DFT results

With DFT-LDA, we obtain for CaSnC2O6 (space group R-3) (remark: doubtful: it includes the strain energy of another functional's geometry) a formation energy from the elements of -2.03 eV per atom.

With PET-OMat-S (machine-learned potential), we obtain for Pb4CaS5 (space group I4/m) a formation energy from the elements of -0.86 eV per atom.

With N12, we obtain for Ti3Se5Te (space group R3) (remark: doubtful: it includes the strain energy of another functional's geometry) a formation energy from the elements of -0.98 eV per atom.

With r²SCAN-L, we obtain for CuSbSe (space group Pmn2_1) (remark: doubtful: it includes the strain energy of another functional's geometry) a formation energy from the elements of -0.10 eV per atom.

With HSE06 hybrid DFT, we obtain for Mo5AlTiTa (space group I4mm) a formation energy from the elements of -0.03 eV per atom.

Calculations on PdSrF5 (space group Immm) with DFT (PBEsol) yield a formation energy from the elements of -2.42 eV per atom.

With SOGGA11, we obtain for Sn2HgNiU2 (space group P-6m2) (remark: doubtful) a formation energy from the elements of 0.18 eV per atom.

With r2SCAN meta-GGA, we obtain for TaTiLuO6 (space group P-31c) a formation energy from the elements of -3.46 eV per atom.